Simulation summary

r²SCAN+DMFT at 600 K with J = 0.55 eV and a fixed double counting gives orthorhombic Y2MnRh4B4 in Fmmm (j: 0.55, double counting: fixed, bands: r2scan, kelvin: 600) a magnetic-ion share of the DMFT DOS at the gap edge where that share is smaller (0 if gapless or if a wide band sets the gap) of 0.00 %.